formula; system; method; N-Ge bond distance at the defect site [Å]
bixbyite indium oxide; N_O–Ge_In center, defect charge 0, C1 point symmetry; PBEsol at r2SCAN's lattice; 1.925